[r2SCAN] Li2ScIO6 (R3): distance to the next valence band = 0.00 eV
[r2SCAN] NaGaF4 (Pbcn): distance to the next valence band = 0.00 eV
[r2SCAN] Mg7Si2O8(OH)6 (P63): distance to the next valence band = 0.00 eV
[r2SCAN+rVV10] NaLa2PaSe6 (R3): distance to the next valence band = 0.01 eV